DFT results

Pt₃Ta₂Se₄S₄ (#55) was studied in r²SCAN+rVV10, where its shear modulus equals 21 GPa and its elastic modulus (E) equals 52 GPa.
Within r2SCAN, Ir₃Si (#140) is found to have a shear modulus of 121 GPa and an elastic modulus (E) of 324 GPa.
PtNiGeSi (#31) was studied in r2SCAN, where its shear modulus equals 71 GPa and its elastic modulus (E) equals 186 GPa.
Within r²SCAN+rVV10, BiPb₂RbSe₄ (#160) is found to have a shear modulus of 22 GPa and an elastic modulus (E) of 56 GPa.
WTa₂N₃ (#189) was studied in r2SCAN, where its shear modulus equals 151 GPa and its elastic modulus (E) equals 394 GPa.
Within r2SCAN, AlW₃Hf₂ (#166) is found to have a shear modulus of 77 GPa and an elastic modulus (E) of 204 GPa.
Ba3CuScZrO7 (P4/nmm) was studied in r2SCAN, where its shear modulus equals 45 GPa and its elastic modulus (E) equals 120 GPa.
Within r2SCAN, Hf₂BBi₂ (#164) is found to have a shear modulus of 24 GPa and an elastic modulus (E) of 62 GPa.
La2CuRhO6 (P21/c) was studied in r2SCAN, where its shear modulus equals 56 GPa and its elastic modulus (E) equals 150 GPa.
Within r2SCAN, SnNiFe (#216) is found to have a shear modulus of 51 GPa and an elastic modulus (E) of 135 GPa.
Be4TiN4 (C2/c) was studied in r2SCAN, where its shear modulus equals 146 GPa and its elastic modulus (E) equals 358 GPa.
Ag₇Pt (#225) was studied in r2SCAN, where its shear modulus equals 39 GPa and its elastic modulus (E) equals 105 GPa.
Within PBEsol, Zr₈Ge₈Sb₂AsTe₅ (#35) is found to have a shear modulus of 69 GPa and an elastic modulus (E) of 169 GPa.
SnCdHgGeAs₄ (#82) was studied in r²SCAN+rVV10, where its shear modulus equals 25 GPa and its elastic modulus (E) equals 65 GPa.
Within r²SCAN+rVV10, Sn₃MnO₈ (#65) is found to have a shear modulus of 104 GPa and an elastic modulus (E) of 269 GPa.
Within r2SCAN, Al₂SrGe₂ (#164) is found to have a shear modulus of 46 GPa and an elastic modulus (E) of 110 GPa.
GaTe (#160) was studied in r2SCAN, where its shear modulus equals 13 GPa and its elastic modulus (E) equals 31 GPa.
BaAgPO4 (P21/c) was studied in r2SCAN, where its shear modulus equals 24 GPa and its elastic modulus (E) equals 63 GPa.
Within r2SCAN, Ce3Y5O13 (R-3) is found to have a shear modulus of 65 GPa and an elastic modulus (E) of 170 GPa.
SnAc₂O (#152) was studied in r2SCAN, where its shear modulus equals 18 GPa and its elastic modulus (E) equals 48 GPa.
NbFeMn₂O₆ (#146) was studied in r²SCAN+U+rVV10, where its shear modulus equals 69 GPa and its elastic modulus (E) equals 183 GPa.
Within r2SCAN, NbThC₂ (#166) is found to have a shear modulus of 137 GPa and an elastic modulus (E) of 336 GPa.
Within r2SCAN, Sr2Mn2O4Se (Pnma) is found to have a shear modulus of 33 GPa and an elastic modulus (E) of 86 GPa.
Na9Ba10AgTe10F10 (P-4) was studied in r²SCAN+rVV10, where its shear modulus equals 20 GPa and its elastic modulus (E) equals 50 GPa.
Within r2SCAN, Ca2C3 (Pa-3) is found to have a shear modulus of 23 GPa and an elastic modulus (E) of 61 GPa.
Within r²SCAN+rVV10, RuTh₃SrS₃ (#221) is found to have a shear modulus of 44 GPa and an elastic modulus (E) of 114 GPa.
TcIn₂₂Sc₈CaS₄₈ (#146) was studied in r2SCAN, where its shear modulus equals 30 GPa and its elastic modulus (E) equals 81 GPa.
MoGe2 (Pnma) was studied in r2SCAN, where its shear modulus equals 124 GPa and its elastic modulus (E) equals 301 GPa.
Al₃Cd₂Be₁₂Au₁₆Cu₂Ir₁₀ (#12) was studied in r2SCAN, where its shear modulus equals 61 GPa and its elastic modulus (E) equals 163 GPa.
Within PBEsol, Hf2GaC (P63/mmc) is found to have a shear modulus of 108 GPa and an elastic modulus (E) of 261 GPa.
NbCuAg₂Te₄ (#111) was studied in r2SCAN, where its shear modulus equals 14 GPa and its elastic modulus (E) equals 35 GPa.
Ni2PtCu2Al5 (R-3m) was studied in r2SCAN, where its shear modulus equals 61 GPa and its elastic modulus (E) equals 163 GPa.